Simulation summary

Q: What does CCSD(T)//ωB97X-D3(BJ) give for dissociative electron attachment to gas-phase Fe(allyl) yielding allyl⁻ and Fe (remark: not checked against measurements; a ground state's spin is unsure)?
A: The thermochemical onset at 0 K is 0.85 eV.

Task: estimate the optB88-vdW//rev-vdW-DF2 result for the reaction MoH2Cp2(g) + 10 H2O(g) → Mo(s) + 10 CO(g) + 16 H2(g) (remark: this method missed its lab check, putting depositions too far uphill).
Answer: electronic reaction energy ΔE<sub>r</sub> 14.54 eV, Gibbs free energy change at 200 °C for gaseous reactants and products each at 1 bar 1.79 eV, Gibbs free energy change at 300 °C for gaseous reactants and products each at 1 bar -0.19 eV and Gibbs free energy change at 400 °C for gaseous reactants and products each at 1 bar -2.20 eV

Q: What does r2SCAN+rVV10 give for wurtzite AlN with 16.7% Zn and 16.7% Hf on the cation sublattice ((0001) film at -2% biaxial strain, one quasi-random Al32Zn8Hf8N48 cell) (remark: not checked against measurements)?
A: The c-axis longitudinal speed of sound under open-circuit conditions is 7.87 km s⁻¹.

Q: What does DFT (PBEsol) give for the (111) twin boundary in MnP-type NiSi with interstitial B (one solute atom per 1.14 nm²) (remark: not checked against measurements; the cut leaves faces that lie above the crystal's plain ones)?
A: The ΔW<sub>sep</sub> per solute atom (Rice-Wang), solute at the most stable site of either fracture surface, negative for embrittlement is -0.35 eV.

Q: What does DFT (PBEsol) give for the band of the O-H stretch of weakly hydrogen-bonded OH bonded to Ga (6 modes per cell) on (10-10) surface of GaN with one OH group bonded to each outermost gallium and one hydrogen atom to each outermost nitrogen (1.0 nm² cell)?
A: The mean bond distance of the stretching bonds is 0.979 angstrom.

Task: estimate the DFT (r2SCAN) result for Br on C's site in 4H-SiC (P63mc) (on the 2b site with 4 Si neighbours at a mean 1.88 Å) (remark: this charge state isn't settled).
Answer: Bader charge of the Br atom in charge state +3 -0.90 e, Bader charge of the Br atom in charge state 0 -0.82 e and Bader charge of the Br atom in charge state -1 -0.82 e

Task: estimate the harmonic transition-state theory on rev-vdW-DF2 result for the reaction cyclo[CH(Si)CHCHCHCH]* → (Cp)* + Si* on Si-terminated NbSi2(10-12) (remark: this method missed its lab check on barriers; the barrier may be too low, as DFT didn't follow the whole path).
Answer: log10 of the forward rate coefficient in s⁻¹ at 200 °C 3.3, log10 of the forward rate coefficient in s⁻¹ at 300 °C 5.2, log10 of the forward rate coefficient in s⁻¹ at 400 °C 6.5 and log10 k<sub>b</sub> (s⁻¹ per site, unit coverages) at 300 °C 6.3

Q: What does DFT (LDA) give for Pca2_1 ZrO<sub>2</sub>:(Gd,Sc) with 6.25% Gd and 6.25% Sc on the cation sublattice and 3.12% charge-compensating V_O on the O sublattice (stress-free, one quasi-random Zr28Gd2Sc2O62 cell) (remark: not checked against measurements; a more distorted form of the stress-free polar phase is lower)?
A: The ε<sub>∞</sub> (mean) is 5.35.

Q: What does LAK on r2SCAN geometries give for an O atom (neighbours Zn at 1.91 Å (which has 3 O), Zn at 1.97 Å (4 O), Zn at 2.17 Å (4 O), In at 2.18 Å (5 O); 1.92 Å from the defect) at an O vacancy holding one H (charge 0; as H on metal; the missing O was bonded to 1 In and 2 Zn; nearest metals Zn at 1.8 Å, In at 2.2 Å, Zn at 2.5 Å, Zn at 2.8 Å and Zn at 3.0 Å) in amorphous indium gallium zinc oxide with an atomic ratio of In:Ga:Zn = 1:3:6 (remark: not checked against measurements; a learned potential made the glass; it may ionize in a larger cell; this form is never the stable one in HSE06)?
A: The A<sub>iso</sub>(¹⁷O) is -82.0 MHz, the smallest-magnitude principal value of the ¹⁷O hyperfine tensor is -67.0 MHz, the ¹⁷O hyperfine principal value (intermediate in magnitude) is -67.0 MHz and the largest-magnitude ¹⁷O A-tensor principal component is -111 MHz.

Task: estimate the r2SCAN+rVV10 result for Br-adsorbed Cu(111) (θ = 6.1 Br/nm², initially adsorbate-free surface) (0.66 nm² cell).
Answer: mean Bader charge (added Br bonded to 3 Cu, in an hcp hollow) -0.42 e and mean Br-Cu bond length (added Br bonded to 3 Cu, in an hcp hollow) 2.490 Å

Q: What does B2GP-PLYP-D3(BJ)//ωB97X-D3(BJ) give for the gas-phase dissociative electron attachment e⁻ + SnMe3(SMe) → SnMe2(SMe) + CH3⁻ (remark: not checked against measurements)?
A: The thermochemical onset at 0 K is 2.87 eV.

Task: estimate the ωB97M-V/SMD//B3LYP-D4 result for aqueous-phase Si-C bond scission by acidic hydrolysis (H<sub>3</sub>O⁺) in the SiF<sub>3</sub>-CH(SiH<sub>3</sub>)<sub>2</sub> cluster model of SiC or SiCO (3 further explicit waters, etchant at 1 mol/L, associative path) (remark: this method missed its lab check; probably too high, as the hydronium must stay beside the bond).
Answer: reactant complex (RC) electronic energy relative to infinitely separated reactants -24.4 kJ mol⁻¹, E<sub>el</sub>(TS1) − E<sub>el</sub>(separated reactants) for Si–O bond formation with 2 H transfers 11.1 kJ mol⁻¹, relative electronic energy of the adduct intermediate (separated reactants set to zero) -7.7 kJ mol⁻¹, electronic energy of the second transition state relative to the separated reactants (Si-O forms, Si-C breaks and H transfer) 114.4 kJ/mol and electronic energy ΔE of the product complex referenced to the free reactants -85.4 kJ mol⁻¹